DFT results

ωB97M-V//ωB97X-D3(BJ) predicts that gaseous PtO(OH)2⁺ (cation of: dihydroxooxoplatinum) has a ground-state spin multiplicity of 2.